crystal  case  functional  remark  quadrupole coupling C_Q of ²H [MHz]  field-gradient asymmetry η
InGaZnO4 in the amorphous state  H atom (neighbours In at 1.89 Å (which has 5 O), In at 2.01 Å (4 O); nearest O at 2.58 and 2.60 Å) at an O vacancy holding two H (charge 0; as two H on metals; the missing O was bonded to 3 In and 1 Zn; nearest metals Zn at 1.9 Å, In at 2.2 Å, In at 2.2 Å, In at 2.3 Å and Zn at 3.0 Å)  HSE06 on r2SCAN geometries  such values missed their lab check, which had only other elements; a learned potential made the glass  0.055  0.18